Computed values

ordered Mg₀.₇₅Cd₀.₂₅S (#166) by r²SCAN+rVV10 → ΔH_f -1.4 eV per atom